Computed values

| compound | space group | method | transverse speed of sound in a polycrystal [km/s] | elastic Debye temperature [K] |
|---|---|---|---|---|
| Nb-Cr-Ru-Pd compound NbCr5RuPd | Pmm2, orthorhombic | PET-OMat-S (machine-learned potential) | 2.922 | 409.1 |